The etch step (*O)2SiF2 + H2O(g) → (*O)SiF2(OH) + *OH (H2O breaking the Si-O back bond; once the site has reacted with 1 HF) on NH2-terminated α-cristobalite SiO2(101) at 4.9 NH2 nm⁻² (in-plane cell area of 1.63 nm²) was studied in transition-state theory on RPBE//r2SCAN+rVV10 (remark: r2SCAN+rVV10 missed its lab check on barriers; the surface is metastable, as it has a lower form), where its log10 reaction rate (s⁻¹ per free site, from gas, 1 Torr, 25 °C) equals -21.6, its log10 reaction rate (s⁻¹ per free site, from gas, 1 Torr, 250 °C) equals -11.7 and its log10 reaction rate (s⁻¹ per free site, from gas, 1 Torr, 600 °C) equals -6.3.
The etch step H2O2(g) → H2O (near the surface, with no covalent bond to it) + O (on the site's own Si and its neighbour H), with the surface's Si-H parted (the first reaction of H2O2 near the Si-Si back bond of (*Si)(*SiH)2SiH) on (110)-oriented silicon in which every top surface atom carries one H atom (in-plane cell area of 1.25 nm²) was studied in transition-state theory on HSE06-D3(BJ)//r2SCAN+rVV10 (remark: r2SCAN+rVV10 missed its lab check on barriers; another bond may react more easily), where its log10 reaction rate (s⁻¹ per free site, from gas, 1 Torr, 25 °C) equals -13.8, its log10 reaction rate (s⁻¹ per free site, from gas, 1 Torr, 250 °C) equals -6.6, its log10 reaction rate (s⁻¹ per free site, from gas, 1 Torr, 600 °C) equals -2.5, its common logarithm of the rate coefficient in s⁻¹ for crossing the barrier from the adsorbed state at 25 °C equals -7.3 and its common logarithm of the rate coefficient in s⁻¹ for crossing the barrier from the adsorbed state at 250 °C equals 0.9.
Within r²SCAN, an O atom (bonded to 3 Ga at 1.86 to 1.89 Å) in amorphous Ga-Zn oxide (Ga:Zn = 5:1) (defect-free, quenched sample 3) (remark: such values missed their lab check; a learned potential made the glass) is found to have a ¹⁷O quadrupolar coupling constant C_Q of 5.89 MHz and an electric field gradient asymmetry parameter of 0.26.
An ordered monolayer of the alcohol C10H5F17O (R-OH → RO* + H*, R = 1H,1H,2H,2H-perfluorodecyl, H* on a surface anion) on bare rutile GeO2(110) (2.8 molecules per nm², 1 per cell) was studied in rev-vdW-DF2 (remark: this kind of calculation missed its lab check; sensitive to the slab's thickness), where its z_max(molecules) − z_max(uncoated surface), excluding H atoms equals 10.6 angstrom.
the gas-phase dissociation ScCl2(OSiMe3)⁺ → ScCl2⁺ + OSiMe3 was studied in ωB97M-V//ωB97X-D3(BJ) (remark: not checked against measurements), where its dissociation energy D_0 equals 3.57 eV.
the aqueous Si-N bond-breaking etch reaction between two HF molecules and the Si(NH2)(OH)2-NHSiH3 cluster model of SiN_x (reactants plus 3 explicit H2O, preformed etchant complex conc. 1 M, associative mechanism) was studied in ωB97M-V/C-PCM//B3LYP-D4 (remark: this method missed its lab check; the change with temperature is unreliable; probably overstates the barrier, as another protonated group would leave first; ωB97M-V's Si-N barriers are far below those from measured etch rates), where its base-10 logarithm of the per-bond Eyring rate in s⁻¹ at 80 °C and a pre-associated etchant concentration of 1 mol L⁻¹ equals 7.3.
Within HSE06 on r2SCAN geometries, an O atom (bonded to 3 Ga; 2.77 Å from the defect) at an O vacancy holding one H (charge -1; as H on metal; the missing O was bonded to 3 Ga; nearest metals Ga at 1.7 Å, Ga at 1.8 Å, Ga at 2.2 Å, In at 3.2 Å and Ga at 3.4 Å) in amorphous In-Ga-O with In:Ga = 1:5 (remark: such values missed their lab check; a learned potential made the glass; metals trap two of the electrons, and in HSE06 such forms are almost never as stable as charge +1) is found to have a ¹⁷O quadrupolar coupling constant C_Q of 7.03 MHz.
The reaction P-O + H2S → P-SH + H-O of one molecule with one P-O bond in B/P co-doped amorphous silica (3 B and 2 P per 14 Si, Si28B6P4O75 supercell) (at one P–O bond, 1.58 Å long, picked to give a low transition state, the attacked P bound to 4 O and the leaving O bound to 1 P and 1 Si at 131° to the bond, taken at the TS) was studied in r2SCAN+rVV10 (remark: the glass is a bond-switching model; other bonds change too; the highest of 2 saddles; a higher saddle may lie on the way), where its attacked-P Bader charge equals 3.33 e, its Bader charge q(O) of the leaving atom equals -1.52 e, its partial charge (Bader) on the molecule's S equals -0.36 e and its q_Bader(transferred H) equals 0.69 e.
Within r²SCAN, a free-standing 0.62 nm diameter [10-10] nanowire of Cu2Al3 (P-3m1) (15 atoms per repeat, as Al9Cu6) is found to have a proportion of bulk bonds up to 3 Å long missing from the unrelaxed as-cut structure of 35 % and a fraction of undercoordinated atoms in the ideal bulk-cut structure of 93 %.
A Ga atom (bonded to 5 O; 2.53 Å from the defect) at interstitial H (charge -1; as a hydroxyl; nearest metals Ga at 2.5 Å, Ga at 2.5 Å, Ga at 2.8 Å, Ga at 2.9 Å and Ga at 3.1 Å) in glassy Ga2O3 was studied in r²SCAN (remark: not checked against measurements; a learned potential made the glass; metals trap two of the electrons; without the cell's charged background, about 0.2 eV higher per unit of positive charge; with the core hole its sign may differ), where its initial-state chemical shift of the Ga 1s binding energy from its mean in the defect-free film equals -0.15 eV and its initial-state ΔBE(Ga 1s) vs. the same atom without the defect equals -0.23 eV.
A Zn atom (neighbours O at 1.90, 2.05, 2.07 and 2.39 Å; H at 1.64 Å; nearest metal Ga at 2.79 Å; 1.64 Å from the defect) at an O vacancy holding one H (charge -1; as H on metal; the missing O was bonded to 3 Ga and 1 Zn; nearest metals Ga at 1.5 Å, Ga at 1.8 Å, Zn at 2.2 Å, Ga at 2.4 Å and Zn at 3.4 Å) in amorphous InGaZnO_x (In/Ga/Zn molar ratio 1/4/1) was studied in LAK ΔSCF on r2SCAN geometries (remark: not checked against measurements; a learned potential made the glass; it may ionize in a larger cell; metals trap two of the electrons, and in HSE06 such forms are almost never as stable as charge +1; without the cell's charged background, about 0.2 eV higher per unit of positive charge), where its ΔBE(Zn 2p) relative to the Zn mean in the defect-free film equals -0.15 eV.
An ordered substitutional alloy with Ga occupying 1/16 of the Cu sites in Cu (Fm-3m, No. 225) (neutral Im-3m Cu15Ga cell, [110] uniaxial tensile loading, all other stresses relaxed to zero) was studied in r²SCAN, where its tensile stress (true) at 8.1% extension equals 4.81 GPa, its tensile stress (true) at 8.8% extension equals 4.66 GPa and its tensile stress (true) at 10% extension equals 4.16 GPa.